DFT results

formula  case  theory  remark  result
gaseous NHSiMe3  name: trimethylsilylaminyl radical  ωB97M-V without VV10//ωB97X-D3(BJ)  -  magnitude of the dipole moment 1.77 D
gaseous Ti(SiCl2I)I3  -  ωB97X-D3(BJ)  a species has a lower, rearranged form  permanent electric dipole moment (μ) 2.03 D
gaseous CBr3  name: tribromomethyl radical  ωB97M-V without VV10//ωB97X-D3(BJ)  -  magnitude of the dipole moment 0.17 D
gaseous IF5  name: iodine pentafluoride  ωB97M-V without VV10//ωB97X-D3(BJ)  -  magnitude of the dipole moment 2.40 D
gaseous CH3C(O)OSiH2OSiH2OSiH2OH  -  ωB97X-D3(BJ)  -  permanent electric dipole moment (μ) 3.37 D
gaseous Ti(C15H28N3)(NMe2)3 (C15H28N3 has SMILES CN(C)C(=NC1CCCCC1)[N-]C1CCCCC1)  from the crystal with space group P21/c, 4 formula units per primitive cell  rev-vdW-DF2  -  net dipole moment 2.99 D; lowest normal-mode frequency (harmonic) 21 1/cm; average titanium–nitrogen bond length 2.029 Å
gaseous Mo(OC6H5)F5  -  ωB97X-D3(BJ)  -  permanent electric dipole moment (μ) 5.60 D
isolated Br⁰–Pd⁰ atom pair  lowest electronic state found, positive if the Pd end is positive  scalar-relativistic r2SCAN  -  μ at 1.3 Å separation 1.09 D; μ at 1.4 Å separation 1.39 D; μ at 1.5 Å separation 1.59 D; μ at 1.6 Å separation 1.76 D; μ at 1.8 Å separation 2.11 D; μ at 2 Å separation 2.59 D
gaseous Ir(EtCp)  name: (ethylcyclopentadienyl)iridium  ωB97M-V without VV10//ωB97X-D3(BJ)  -  magnitude of the dipole moment 0.64 D
isolated Nb⁰–Te⁰ atom pair  lowest electronic state found, positive if the Te end is positive  scalar-relativistic r2SCAN  -  μ at 1.4 Å separation 0.93 D; μ at 1.5 Å separation 0.30 D; μ at 1.6 Å separation -1.09 D; μ at 1.8 Å separation -2.32 D; μ at 2 Å separation -3.09 D; μ at 2.2 Å separation -3.78 D
gaseous SiCl2(OH)  name: dichloro(hydroxo)silicon  ωB97M-V without VV10//ωB97X-D3(BJ)  -  magnitude of the dipole moment 1.83 D
gaseous Al2(NEt2)2(tBu)Cl3  from the crystal with space group P21/c, 4 formula units per primitive cell, hypothetical packing copied from the Ga analogue  rev-vdW-DF2  -  net dipole moment 2.83 D; average aluminum–chlorine bond length 2.138 Å; average aluminum–carbon bond length 2.002 Å; average aluminum–nitrogen bond length 1.971 Å
isolated Na⁰–Ge⁰ atom pair  lowest electronic state found, positive if the Ge end is positive  scalar-relativistic r2SCAN  -  μ at 1.6 Å separation -2.90 D; μ at 1.8 Å separation -4.14 D; μ at 2 Å separation -5.08 D; μ at 2.2 Å separation -5.77 D; μ at 2.4 Å separation -6.35 D
gaseous Al(C2H5)2Cl  -  ωB97X-D3(BJ)  -  permanent electric dipole moment (μ) 2.16 D
isolated Ga⁰–Xe⁰ atom pair  lowest electronic state found, positive if the Xe end is positive  scalar-relativistic r2SCAN  -  μ at 1.3 Å separation 4.35 D; μ at 1.4 Å separation 4.58 D; μ at 1.5 Å separation 4.73 D; μ at 1.6 Å separation 4.80 D; μ at 1.8 Å separation 4.70 D; μ at 2 Å separation 4.31 D
gaseous SeBr4  name: selenium tetrabromide  ωB97M-V without VV10//ωB97X-D3(BJ)  -  magnitude of the dipole moment 1.11 D